DFT results

gaseous COBr2⁺, doublet, in loosely held pieces, cation of: carbonyl bromide
functional: ωB97X-D3(BJ)
C-O distance: 1.118 Å
shortest C-Br distance: 1.733 Å

gaseous ClCO, name: chloroformyl radical
functional: ωB97X-D3(BJ)
C-O distance: 1.157 Å
C-Cl distance: 1.782 Å
Cl-C-O angle: 129 degrees

gaseous HCOF, name: formyl fluoride
functional: ωB97X-D3(BJ)
C-O distance: 1.177 Å
C-H distance: 1.097 Å
C-F distance: 1.344 Å
F-C-H angle: 109 degrees
F-C-O angle: 123 degrees
H-C-O angle: 128 degrees

gaseous COI2, name: diiodooxocarbon
functional: ωB97X-D3(BJ)
C-O distance: 1.171 Å
C-I distance (center to ligand): 2.124 Å
I-C-I angle: 113 degrees
I-C-O angle: 123 degrees